First-principles data

Compound & Space group & Case & Method & Remark & Formation energy E_f [eV] \\
\hline
ISSb & Pnma & neutral Sb vacancy, relative to the pure elements, supercell of 24 atoms & PBE+D3(BJ) & - & 3.73 \\
spinel Sn3N4 & Fd-3m & neutral Sn vacancy (6-fold site), 28-atom cell, Sn-rich & PBE & - & 7.15 \\
antifluorite K2S & - & neutral native K interstitial, 24-atom supercell, K-rich conditions & PBEsol & - & 1.18 \\
niobium tungsten telluride NbWTe4 & P-6m2 & neutral native Nb interstitial, relative to the pure elements, supercell of 24 atoms & MACE-MPA-0 (machine-learned potential) & doubtful: it includes the strain energy of another functional's geometry & 1.84 \\
hafnium zirconium oxide HfZr3O8 & Pmm2 & neutral Zr vacancy (site 1 of 2), relative to the pure elements, supercell of 24 atoms & PBEsol & - & 16.90 \\
copper indium gallium telluride Cu2InGaTe4 & I-4 & neutral native In interstitial, relative to the pure elements, supercell of 32 atoms & r2SCAN & - & 2.24 \\
LiFeP & P4/nmm & neutral P vacancy, 24-atom cell, from the pure elements & PET-OMat-S (machine-learned potential) & - & 3.95 \\
marcasite-type P2Ru & Pnnm & neutral native P interstitial, 24-atom supercell, Ru-rich conditions & vdW-DF2 & doubtful: it includes the strain energy of another functional's geometry & 7.75 \\